Calculations on adatom–rest-atom Si(111)(2×2) dosed from the pristine state to 5.9 adsorbed HCl per nm² (1.53 nm² cell) with RPBE//r2SCAN+rVV10 (remark: a rebuilt layer, which a real surface needn't reach; r2SCAN+rVV10 missed its lab check on level shifts) yield a vacuum potential energy step change from the unmodified surface, relative to the deep-slab potential of 0.39 eV. With HSE06//r2SCAN+rVV10, we obtain for a rearranged form of amorphous Si3N4 with F and NH, after replacing 5.2 N per nm² by 3 F each (1.16 nm² cell) (remark: a rebuilt layer, which a real surface needn't reach; one patch of a glass that a learned potential made) a vacuum potential energy step change from the unmodified surface, relative to the deep-slab potential of 1.08 eV. Calculations on the 4H-SiC(0001) surface with every top-layer Si capped by one H, after 9.2 H per nm² are exchanged for Cl (0.98 nm² cell) with r2SCAN+rVV10 (remark: a rebuilt layer, which a real surface needn't reach; on the hexagonally stacked one of this polytype's two terraces; this method missed its lab check on level shifts) yield a vacuum potential energy step change from the unmodified surface, relative to the deep-slab potential of 0.62 eV. Calculations on Ge(100)-p(2×2) + 0.8 S/nm², adsorbed on the bare buckled-dimer surface (1.28 nm² cell) with HSE06//r2SCAN+rVV10 (remark: r2SCAN+rVV10 missed its lab check on level shifts) yield a vacuum potential energy step change from the unmodified surface, relative to the deep-slab potential of 0.25 eV. Calculations on initially bare tetragonal SrTiO3(001), SrO-ended, after replacing 0.8 O per nm² by S (1.21 nm² cell) with rev-vdW-DF2//r2SCAN+rVV10 yield a vacuum potential energy step change from the unmodified surface, relative to the deep-slab potential of 0.68 eV. Calculations on OH-terminated amorphous SiO₂ (restructured, HF uptake of 2.8 molecules nm⁻²) (1.45 nm² cell) with RPBE//r2SCAN+rVV10 (remark: a rebuilt layer, which a real surface needn't reach; one patch of a glass that a learned potential made) yield a vacuum potential energy step change from the unmodified surface, relative to the deep-slab potential of 0.47 eV.